DFT results

compound, symmetry, case, method, mean distance to the nearest neighbour [Å], shortest distance from O to its first shell of neighbours [Å], longest distance from O to its first shell of neighbours [Å]
orthorhombic MgZnCd2O4, Cmc2_1, "-3.6% equibiaxial strain in (010), other strain components zero", DFT-r2SCAN, 1.976, 1.902, 2.197